DFT results

spinel Y2CdS4 in Fd-3m by r²SCAN → computed E_g (direct) 1.57 eV
PtBe in P4/mmm by GGA-PBEsol → formation energy -0.77 eV atom⁻¹
Lu₂AgBiTe₂ in P3̄m1 by r2SCAN+rVV10 → V/N 28.4 Å³ per atom
NaBa₃SnSb in Pmn2₁, gap: G0W0, wavelength: 1064, thickness: 500 by r2SCAN+rVV10 → computed Kane energy parameter of the lowest vertical band-to-band transition 0.99 eV
Ba₂PtSn in Amm2 by r²SCAN → V/N 35.4 Å³ per atom
BaBeTiO₄ in P3 by HSE → computed E_g (direct) 5.70 eV
HfPb in Fm3̄m by r2SCAN+rVV10 → V/N 25.2 Å³ per atom
K4Ge(P2S6)2 in C2/c by r2SCAN+rVV10 → net spin moment 0.00 μB/atom
NaBiZn₂Te₄ in P3̄m1 by HSE → computed E_gap 1.76 eV
TaMoTe4 in Pmn21 by r2SCAN+rVV10 → formation energy -0.36 eV atom⁻¹
I-Cu2WS4 in I-42m by r²SCAN → density 4.68 g/cm3, formation energy ΔE_cp relative to the most competing phases 2 meV atom⁻¹, cohesive energy per atom 4.49 eV atom⁻¹
TmAg2AsSe4 in P2 by r²SCAN (remark: 4f moments left out) → net spin moment 0.00 μB/atom